Calculated properties

[r2SCAN+rVV10] Mg2Al2Te2S3 (C2, monoclinic): net spin moment = 0.00 μ_B/atom
[DFT (r2SCAN)] lithium yttrium rhodium oxide Li2YRh3O8 (R-3m, rhombohedral): V/N = 11.9 A^3/atom